Simulation summary

Crystal & Space group & System & Functional & Mean nearest-neighbor separation [Å] & Slab thickness between the outermost nuclei [Å] & Smallest interatomic separation [Å] \\
\hline
CaPd2Sb & Pnma & (100) surface, 11.3 Å film & r2SCAN & 2.728 & 10.03 & 2.606 \\